DFT results

crystal, space group, system, functional, remark, E_form [eV]
CaY3Si8, P-4m2, "neutral Y vacancy (site 2 of 2), 48-atom cell, from the pure elements", optPBE-vdW, doubtful: it includes the strain energy of another functional's geometry, 2.8